First-principles data

amorphous mixed oxide of indium, gallium and zinc in the atomic proportions 3:2:1, In atom (bonded to 6 O; 3.78 Å from the defect) at interstitial H (charge -1; as H on metal; nearest metals In at 1.8 Å, In at 2.2 Å, Ga at 3.0 Å, Zn at 3.6 Å and In at 3.7 Å) | r²SCAN (remark: not checked against measurements; a learned potential made the glass; usually not the lowest form at this charge; includes a lasting rearrangement of the glass; without the cell's charged background, about 0.2 eV higher per unit of positive charge; with the core hole its sign may differ) | initial-state In 1s core-level shift (CLS) from the mean In binding energy in the defect-free film: 0.40 eV | initial-state chemical shift of the In 1s XPS binding energy from the same atom's defect-free value: 0.01 eV
amorphous In-Zn mixed oxide with a molar In-to-Zn ratio of 2:1, In atom (bonded to 6 O; 3.73 Å from the defect) at interstitial H (charge -1; as a hydroxyl; nearest metals Zn at 2.4 Å, In at 2.5 Å, Zn at 2.6 Å, In at 2.8 Å and In at 3.1 Å) | r²SCAN (remark: not checked against measurements; a learned potential made the glass; metals trap two of the electrons, and in HSE06 such forms are almost never as stable as charge +1; includes a lasting rearrangement of the glass; without the cell's charged background, about 0.2 eV higher per unit of positive charge; with the core hole its sign may differ) | initial-state In 1s core-level shift (CLS) from the mean In binding energy in the defect-free film: -0.22 eV | initial-state chemical shift of the In 1s XPS binding energy from the same atom's defect-free value: 0.19 eV
amorphous In-Ga-Zn oxide (In:Ga:Zn = 1:4:1), In atom (bonded to 6 O; 3.28 Å from the defect) at an O vacancy holding one H (charge +1; as H on metal; the missing O was bonded to 1 In, 1 Ga and 2 Zn; nearest metals Zn at 1.9 Å, Zn at 1.9 Å, In at 2.2 Å, Ga at 2.5 Å and Ga at 3.6 Å) | r²SCAN (remark: not checked against measurements; a learned potential made the glass; without the cell's charged background, about 0.2 eV higher per unit of positive charge; with the core hole its sign may differ) | initial-state In 1s core-level shift (CLS) from the mean In binding energy in the defect-free film: 0.40 eV | initial-state chemical shift of the In 1s XPS binding energy from the same atom's defect-free value: 0.10 eV
a-InGaZnO4 (cooling rate 270 K/ps), In atom (bonded to 5 O; to 6 O without the defect; 2.54 Å from the defect) at an O vacancy with one H 4.0 Å away (charge -1; as H on metal; the missing O was bonded to 2 In and 1 Ga; the metals nearest to the vacant site are Zn at 1.7 Å, In at 2.0 Å, In at 2.5 Å, Zn at 3.0 Å and Ga at 3.5 Å) | r²SCAN (remark: not checked against measurements; a learned potential made the glass; it may ionize in a larger cell; metals trap two of the electrons, and in HSE06 such forms are almost never as stable as charge +1; without the cell's charged background, about 0.2 eV higher per unit of positive charge; with the core hole its sign may differ) | initial-state In 1s core-level shift (CLS) from the mean In binding energy in the defect-free film: -0.36 eV | initial-state chemical shift of the In 1s XPS binding energy from the same atom's defect-free value: -0.43 eV
amorphous In-Ga-Zn oxide (In:Ga:Zn = 1:3:2), In atom (bonded to 5 O and 1 H; to 5 O without the defect; 2.29 Å from the defect) at interstitial H (charge -1; as H on metal; nearest metals In at 1.8 Å, In at 2.3 Å, Ga at 2.4 Å, Ga at 2.7 Å and Ga at 3.1 Å) | r²SCAN (remark: not checked against measurements; a learned potential made the glass; usually not the lowest form at this charge; includes a lasting rearrangement of the glass; without the cell's charged background, about 0.2 eV higher per unit of positive charge; with the core hole its sign may differ) | initial-state In 1s core-level shift (CLS) from the mean In binding energy in the defect-free film: -0.11 eV | initial-state chemical shift of the In 1s XPS binding energy from the same atom's defect-free value: -0.26 eV
amorphous In-Zn mixed oxide with a molar In-to-Zn ratio of 1:1, In atom (bonded to 5 O; 2.93 Å from the defect) at an O vacancy holding two H (charge +2; as one H on metal and a hydroxyl; the missing O was bonded to 3 In and 1 Zn; nearest metals Zn at 1.8 Å, In at 2.2 Å, In at 2.3 Å, In at 2.8 Å and In at 3.0 Å) | r²SCAN (remark: not checked against measurements; a learned potential made the glass; without the cell's charged background, about 0.2 eV higher per unit of positive charge; with the core hole its sign may differ) | initial-state In 1s core-level shift (CLS) from the mean In binding energy in the defect-free film: -0.01 eV | initial-state chemical shift of the In 1s XPS binding energy from the same atom's defect-free value: 0.12 eV
amorphous mixed oxide of indium, gallium and zinc in the atomic proportions 4:1:1, In atom (bonded to 6 O; 3.10 Å from the defect) at an O vacancy holding two H (charge +2; as one H on metal and a hydroxyl; the missing O was bonded to 3 In; nearest metals In at 2.1 Å, In at 2.1 Å, In at 2.2 Å, In at 3.0 Å and In at 3.5 Å) | r²SCAN (remark: not checked against measurements; a learned potential made the glass; the structure isn't a minimum in HSE06; without the cell's charged background, about 0.2 eV higher per unit of positive charge; with the core hole its sign may differ) | initial-state In 1s core-level shift (CLS) from the mean In binding energy in the defect-free film: -0.35 eV | initial-state chemical shift of the In 1s XPS binding energy from the same atom's defect-free value: 0.06 eV
amorphous mixed oxide of indium, gallium and zinc in the atomic proportions 5:1:3, In atom (bonded to 5 O; to 6 O without the defect; 2.93 Å from the defect) at interstitial H (charge -1; as H on metal; nearest metals In at 1.8 Å, In at 2.0 Å, Zn at 2.5 Å, Zn at 2.7 Å and In at 2.9 Å) | r²SCAN (remark: not checked against measurements; a learned potential made the glass; usually not the lowest form at this charge; without the cell's charged background, about 0.2 eV higher per unit of positive charge; with the core hole its sign may differ) | initial-state In 1s core-level shift (CLS) from the mean In binding energy in the defect-free film: 0.01 eV | initial-state chemical shift of the In 1s XPS binding energy from the same atom's defect-free value: -0.23 eV
amorphous mixed oxide of indium, gallium and zinc in the atomic proportions 2:1:3, In atom (neighbours O at 2.10, 2.11, 2.15, 2.27 and 2.41 Å; H at 1.90 Å; nearest metal In at 3.17 Å; 1.9 Å from the defect) at an O vacancy holding one H (charge -1; as H on metal; the missing O was bonded to 2 In and 2 Zn; nearest metals In at 2.2 Å, In at 2.3 Å, Zn at 2.4 Å, Ga at 2.9 Å and Zn at 3.0 Å) | r²SCAN (remark: not checked against measurements; a learned potential made the glass; it may ionize in a larger cell; metals trap two of the electrons, and in HSE06 such forms are almost never as stable as charge +1; without the cell's charged background, about 0.2 eV higher per unit of positive charge; with the core hole its sign may differ) | initial-state In 1s core-level shift (CLS) from the mean In binding energy in the defect-free film: -0.18 eV | initial-state chemical shift of the In 1s XPS binding energy from the same atom's defect-free value: 0.12 eV
amorphous In-Ga oxide (In:Ga = 2:1), In atom (bonded to 5 O; 3.46 Å from the defect) at interstitial H (charge +1; as a hydroxyl; nearest metals Ga at 2.4 Å, In at 2.6 Å, Ga at 2.9 Å, In at 2.9 Å and In at 3.1 Å) | r²SCAN (remark: not checked against measurements; a learned potential made the glass; without the cell's charged background, about 0.2 eV higher per unit of positive charge; with the core hole its sign may differ) | initial-state In 1s core-level shift (CLS) from the mean In binding energy in the defect-free film: 0.28 eV | initial-state chemical shift of the In 1s XPS binding energy from the same atom's defect-free value: 0.12 eV
amorphous In-Ga mixed oxide with a molar In-to-Ga ratio of 3:1, In atom (bonded to 6 O; 2.51 Å from the defect) at interstitial H (charge -1; as a hydroxyl; nearest metals In at 2.5 Å, In at 2.5 Å, In at 2.6 Å, In at 2.8 Å and In at 3.2 Å) | r²SCAN (remark: not checked against measurements; a learned potential made the glass; metals trap two of the electrons, and in HSE06 such forms are almost never as stable as charge +1; includes a lasting rearrangement of the glass; without the cell's charged background, about 0.2 eV higher per unit of positive charge; with the core hole its sign may differ) | initial-state In 1s core-level shift (CLS) from the mean In binding energy in the defect-free film: -0.14 eV | initial-state chemical shift of the In 1s XPS binding energy from the same atom's defect-free value: -0.06 eV
amorphous In-Zn mixed oxide with a molar In-to-Zn ratio of 1:3, In atom (with a share of the trapped electrons; neighbours O at 2.12, 2.16 and 2.18 Å; H at 2.01 Å; nearest metal Zn at 2.68 Å; 1.53 Å from the defect) at an O vacancy holding one H (charge -1; as H on metal; the missing O was bonded to 1 In and 3 Zn; nearest metals In at 1.5 Å, Zn at 1.8 Å, Zn at 1.9 Å, Zn at 2.2 Å and In at 3.3 Å) | r²SCAN (remark: not checked against measurements; a learned potential made the glass; it may ionize in a larger cell; metals trap two of the electrons, and in HSE06 such forms are almost never as stable as charge +1; without the cell's charged background, about 0.2 eV higher per unit of positive charge; with the core hole its sign may differ) | initial-state In 1s core-level shift (CLS) from the mean In binding energy in the defect-free film: 0.35 eV | initial-state chemical shift of the In 1s XPS binding energy from the same atom's defect-free value: 0.36 eV
amorphous In-Zn mixed oxide with a molar In-to-Zn ratio of 1:2, In atom (bonded to 6 O; to 5 O without the defect; 3.39 Å from the defect) at interstitial H (charge -1; as H on metal; nearest metals Zn at 1.8 Å, In at 2.0 Å, In at 2.1 Å, Zn at 2.9 Å and Zn at 2.9 Å) | r²SCAN (remark: not checked against measurements; a learned potential made the glass; usually not the lowest form at this charge; includes a lasting rearrangement of the glass; without the cell's charged background, about 0.2 eV higher per unit of positive charge; with the core hole its sign may differ) | initial-state In 1s core-level shift (CLS) from the mean In binding energy in the defect-free film: -0.29 eV | initial-state chemical shift of the In 1s XPS binding energy from the same atom's defect-free value: -0.38 eV
amorphous In-Ga mixed oxide with a molar In-to-Ga ratio of 1:2, In atom (bonded to 6 O; 3.94 Å from the defect) at an O vacancy with one H 3.6 Å away (charge -1; as H on metal; the missing O was bonded to 1 In and 2 Ga; the metals nearest to the vacant site are In at 1.5 Å, Ga at 1.7 Å, In at 2.5 Å, Ga at 3.0 Å and Ga at 3.3 Å) | r²SCAN (remark: not checked against measurements; a learned potential made the glass; metals trap two of the electrons, and in HSE06 such forms are almost never as stable as charge +1; without the cell's charged background, about 0.2 eV higher per unit of positive charge; with the core hole its sign may differ) | initial-state In 1s core-level shift (CLS) from the mean In binding energy in the defect-free film: -0.13 eV | initial-state chemical shift of the In 1s XPS binding energy from the same atom's defect-free value: -0.06 eV
amorphous mixed oxide of indium, gallium and zinc in the atomic proportions 5:1:6, In atom (bonded to 4 O and 1 H; to 5 O without the defect; 1.83 Å from the defect) at an O vacancy holding one H (charge -1; as H on metal; the missing O was bonded to 2 In and 2 Zn; nearest metals Zn at 1.8 Å, In at 1.9 Å, In at 1.9 Å, Zn at 2.5 Å and Zn at 3.1 Å) | r²SCAN (remark: not checked against measurements; a learned potential made the glass; the structure isn't a minimum in HSE06; metals trap two of the electrons, and in HSE06 such forms are almost never as stable as charge +1; without the cell's charged background, about 0.2 eV higher per unit of positive charge; with the core hole its sign may differ) | initial-state In 1s core-level shift (CLS) from the mean In binding energy in the defect-free film: 0.90 eV | initial-state chemical shift of the In 1s XPS binding energy from the same atom's defect-free value: 0.39 eV
amorphous In-Zn oxide (In:Zn = 5:1), In atom (bonded to 4 O and 1 H; to 4 O without the defect; 2.01 Å from the defect) at interstitial H (charge -1; as H on metal; nearest metals Zn at 1.8 Å, In at 2.0 Å, In at 3.3 Å, In at 3.3 Å and In at 3.4 Å) | r²SCAN (remark: not checked against measurements; a learned potential made the glass; usually not the lowest form at this charge; without the cell's charged background, about 0.2 eV higher per unit of positive charge; with the core hole its sign may differ) | initial-state In 1s core-level shift (CLS) from the mean In binding energy in the defect-free film: 0.09 eV | initial-state chemical shift of the In 1s XPS binding energy from the same atom's defect-free value: -0.21 eV